Computed values

When Y2MgSiO6 (space group P21/c) is calculated with DFT (r2SCAN), the volume is 10 Å³/atom.
When Y2Cs3Br9 (space group P-3m1, #164) is calculated with r2SCAN+rVV10, the formation energy is -2.2 eV/atom.
We ran DFT (r2SCAN) on Ba2SiP4 (space group I-42d) and found that its calculated least direct gap is 1.54 eV.
When Ni3Sr5O12 (space group P-1, #2) is calculated with r2SCAN+U, the density is 5.09 g/cm³ and the energy above competing phases is 113 meV/atom.